formula	space group	theory	result
La<sub>2</sub>Pd<sub>3</sub>AuGe<sub>4</sub>	#115	r2SCAN	modulus of rigidity 41.7 GPa; Young's modulus (Y) 111 GPa; Poisson's ratio ν 0.34; mass per unit volume 9.10 g/cc; bulk modulus under hydrostatic loading 114 GPa; universal elastic anisotropy (A<sub>U</sub>) 0.51
LiSrN	P42/mmc	r2SCAN	electron effective mass m<sub>n</sub>* (density of states) 0.28 mₑ; 300 K effective density of conduction-band states N<sub>C</sub> 3.7e+18 cm^-3; energy separation to the next conduction band 1.54 eV; m<sub>h</sub>* 1.6 mₑ; density-of-states mass m<sub>d</sub>* for holes 1.9 mₑ; effective DOS N<sub>v</sub> (T = 300 K) 6.4e+19 cm^-3
V<sub>2</sub>Ir<sub>9</sub>Pt	#123	r2SCAN	calculated band-gap energy (incl. SOC) 0.00 eV
Li<sub>2</sub>NpMoO<sub>6</sub>	#146	r2SCAN	spacing between the uppermost valence band and the next one of like spin 0.01 eV
SrLaMnSbO<sub>6</sub>	#7	HSE06	calculated band gap 3.37 eV
Rb<sub>3</sub>AgS<sub>2</sub>	#167	r2SCAN+rVV10	m<sub>e</sub>* 0.44 mₑ
ZrPd<sub>2</sub>Pt	#63	r2SCAN	per-atom electron population of the occupied Zr(4d) states 2.8; mean energy of the filled zirconium 4d states measured from the Fermi level -3.32 eV; per-atom electron population of the occupied Pd(4d) states 9.3; mean energy of the filled palladium 4d states measured from the Fermi level -3.37 eV; per-atom electron population of the occupied Pt(5d) states 9.0; mean energy of the filled platinum 5d states measured from the Fermi level -3.61 eV
Rb<sub>3</sub>La<sub>3</sub>HfS<sub>8</sub>	#166	HSE06	calculated lowest direct bandgap 3.01 eV; calculated band-gap energy (incl. SOC) 2.96 eV; calculated direct band gap with SOC 2.96 eV